Compound & System & Functional & Remark & Shortest Sn–N bond length [Å] & Longest Sn–N bond [Å] & Shortest adsorbate–surface Sn–Al distance [Å] & Longest Sn–Al(surf) bond length [Å] & z coordinate relative to the highest non-hydrogen atom of the slab without adsorbate [Å] \\
\hline
bare Al(111) & Sn atom (in C6H18N3Sn; bonded to 3 N, and to 2 Al of the surface) of reacted Sn(NMe2)4 (split into C6H18N3Sn (on Al) and C2H6N (on Al)), coverage 0.91 per nm² & r2SCAN+rVV10 & other products may be lower & 2.06 & 2.48 & 2.74 & 2.77 & 2.4 \\